Computed values

clean (0001)-oriented α-Al$_2$O$_3$ surface, C atom (bonded to H and 2 C, and to Al of the surface) of intact adsorbed benzene, θ = 0.73 nm⁻² by HSE06 ΔSCF on r²SCAN+rVV10 geometries => core-level C 1s binding energy (from the vacuum level of the adsorbate-free surface, calibrated to one measured line) 290.62 eV
Pd2Si (P-62m), free-standing 0.32 nm thick (11-20) film, 5 atomic layers, unlike faces with the top one Pd-terminated and cut 0.44 Å above the next Pd layer by PBEsol + non-self-consistent spin-orbit coupling on rescaled r²SCAN geometries => density of states at the Fermi level 0.476 states/(eV atom)